* Rb4Au4Se2TeS (Imm2): r2SCANh+SOC energy of mixing from Rb2Au2SeTe and Rb2Au2SeS in the Amm2 structure 1.974 meV/atom